LAK on r2SCAN geometries predicts that an O atom (bonded to 1 In, 2 Ga and 1 Zn; 3.67 Å from the defect) at an O vacancy holding two H (charge 0; as two H on metals; the missing O was bonded to 2 Ga and 1 Zn; nearest metals Ga at 1.9 Å, Zn at 2.1 Å, Ga at 2.5 Å, Ga at 3.1 Å and Zn at 3.4 Å) in InGaZnO₄ in the amorphous state (remark: such values missed their lab check; a learned potential made the glass) has a quadrupole coupling C_Q of ¹⁷O of -3.01 MHz.